We ran r2SCAN+rVV10 on Ca1 Cs2 S4 Sn2 in No. 12 and found that its conduction-band density-of-states effective mass is 0.61 m_e, its effective density of states in the conduction band at 300 K is 1.2e+19 per cm³, its energy of the next conduction band above the lowest one is 0.33 eV, its hole mass is 0.96 m_e, its m*_DOS,h is 1.4 m_e and its hole effective density of states (Nv) at 300 K is 4.4e+19 per cm³.
We ran r2SCAN+rVV10 on P1 Rb1 S4 Sr1 in No. 11 and found that its conduction-band density-of-states effective mass is 0.84 m_e, its effective density of states in the conduction band at 300 K is 1.9e+19 per cm³, its energy of the next conduction band above the lowest one is 0.37 eV, its hole mass is 1.4 m_e, its m*_DOS,h is 4.4 m_e and its hole effective density of states (Nv) at 300 K is 2.3e+20 per cm³.
When C8H30N4O24Sc2 in P-1 is calculated with r2SCAN+rVV10, the conduction-band density-of-states effective mass is 7.8 m_e, the effective density of states in the conduction band at 300 K is 5.4e+20 per cm³, the energy of the next conduction band above the lowest one is 0.02 eV, the hole mass is 15 m_e, the m*_DOS,h is 13 m_e and the hole effective density of states (Nv) at 300 K is 1.2e+21 per cm³.
When Rb2Cu3NpF12 in C2 is calculated with r2SCAN+rVV10, the conduction-band density-of-states effective mass is 7.8 m_e, the effective density of states in the conduction band at 300 K is 5.5e+20 per cm³, the gap to the next-higher conduction band in the same spin channel is 0.18 eV, the m*_DOS,h is 20 m_e, the hole effective density of states (Nv) at 300 K is 2.3e+21 per cm³ and the VB1–VB2 splitting in the spin channel of the VBM is 0.11 eV.
We ran r2SCAN+rVV10 on Cl6 Li1 Nb1 in No. 148 and found that its conduction-band density-of-states effective mass is 4.3 m_e, its effective density of states in the conduction band at 300 K is 2.2e+20 per cm³, its energy of the next conduction band above the lowest one is 0.13 eV, its hole mass is 2.6 m_e, its m*_DOS,h is 6.2 m_e and its hole effective density of states (Nv) at 300 K is 3.9e+20 per cm³.
We ran r2SCAN+U+rVV10 on Cl6 Li2 Mn1 Tl1 in No. 2 and found that its conduction-band density-of-states effective mass is 1.5 m_e, its effective density of states in the conduction band at 300 K is 4.6e+19 per cm³, its gap to the next-higher conduction band in the same spin channel is 4.23 eV, its spin splitting between the conduction band edges is 2.69 eV, its hole mass is 1.0 m_e and its m*_DOS,h is 0.81 m_e.
We ran DFT-r2SCAN on TiCrRuAl in F-43m and found that its conduction-band density-of-states effective mass is 2.9 m_e, its effective density of states in the conduction band at 300 K is 1.3e+20 per cm³, its gap to the next-higher conduction band in the same spin channel is 0.48 eV, its spin splitting between the conduction band edges is 0.20 eV, its hole mass is 0.29 m_e and its m*_DOS,h is 0.53 m_e.
We ran r2SCAN+rVV10 on C22H8F14N2O4 in P-1 and found that its conduction-band density-of-states effective mass is 4.7 m_e, its effective density of states in the conduction band at 300 K is 2.6e+20 per cm³, its energy of the next conduction band above the lowest one is 1.59 eV, its hole mass is 17 m_e, its m*_DOS,h is 11 m_e and its hole effective density of states (Nv) at 300 K is 9.4e+20 per cm³.